r2SCAN gives an O atom (bonded to 2 Ga and 1 Zn; 3.97 Å from the defect) at an O vacancy holding one H (charge -1; as H on metal; the missing O was bonded to 3 Ga and 1 Zn; nearest metals Ga at 2.0 Å, Ga at 2.2 Å, Ga at 2.4 Å, Zn at 2.4 Å and Ga at 3.0 Å) in amorphous In-Ga-Zn oxide (In:Ga:Zn = 1:3:2) (remark: such values missed their lab check; a learned potential made the glass; it may ionize in a larger cell; metals trap two of the electrons, and in HSE06 such forms are almost never as stable as charge +1; includes a lasting rearrangement of the glass) a ¹⁷O quadrupolar coupling constant C_Q of 5.11 MHz and an asymmetry parameter η of the electric field gradient tensor of 0.83. LAK on r²SCAN geometries predicts that an O atom (bonded to 2 In, 1 Ga and 1 Zn; 2.55 Å from the defect) at an O vacancy holding one H (charge +1; as H on metal; the missing O was bonded to 2 In and 2 Ga; nearest metals Ga at 1.8 Å, In at 2.1 Å, Ga at 2.3 Å, In at 2.5 Å and In at 3.6 Å) in amorphous InGaZnO4 (cooled at 270 K/ps) (remark: such values missed their lab check; a learned potential made the glass) has a ¹⁷O quadrupolar coupling constant C_Q of 3.80 MHz.